Simulation summary

GGA-PBEsol predicts that tetragonal Cs$_{4}$SrCaMg$_{2}$Bi$_{4}$ in I$\bar{4}$2m has a calculated bandgap of 0.7 eV.
GGA-PBEsol gives orthorhombic V$_{3}$C in Pmmn a calculated bandgap of 0.0 eV.
DD-RSH-CAM predicts that orthorhombic BaAgCuSe$_{2}$ in Cmme has a calculated bandgap of 2.2 eV.
r2SCAN+D3(BJ) gives a (101)-oriented tetragonal AgCu surface in P4/nmm (film 8.3 angstroms in thickness) a calculated bandgap of 0.0 eV.
HSE predicts that the (11-20) surface of Ta2W2Mo in R-3m (9.0 Å film) has a calculated bandgap of 0.0 eV.
GGA-PBEsol predicts that tetragonal YIrSi$_{3}$ in I4mm has a calculated bandgap of 0.0 eV.
r²SCAN predicts that a (11$\bar{2}$0)-oriented rhombohedral LuScO$_{2}$ surface in R$\bar{3}$m (film 5.2 angstroms in thickness) has a calculated bandgap of 0.0 eV.
HSE predicts that a (100)-oriented monoclinic CSi$_{7}$ surface in C2/m (film 7.5 angstroms in thickness) has a calculated bandgap of 0.0 eV.